K2Li4BiAs (Pmm2) by r2SCAN → average volume per atom 26.2 Å³/atom
AlGa3Sb4 (P-43m) by PET-OMat-S (machine-learned potential) → average volume per atom 30.1 Å³/atom
BaRh3B2 (P6/mmm), -1% (0001) biaxial strain by PBEsol → average volume per atom 13.6 Å³/atom
CaCuTeF (P4/nmm) by HSE06 → average volume per atom 19.1 Å³/atom